Calculated properties

transition-state theory on RPBE gives a single Ru adatom on I-covered Co(0001) (θ_I = 0.25 ML) (remark: not checked against measurements; the search for paths was incomplete; the added element's arrangement is assumed) a single-path hopping rate in the most favorable direction at 25 °C of 1.1e+06 s⁻¹, a single-path hopping rate in the most favorable direction at 100 °C of 2.2e+07 s⁻¹, a single-path hopping rate in the most favorable direction at 250 °C of 6.6e+08 s⁻¹ and a single-path hopping rate in the most favorable direction at 400 °C of 4.4e+09 s⁻¹.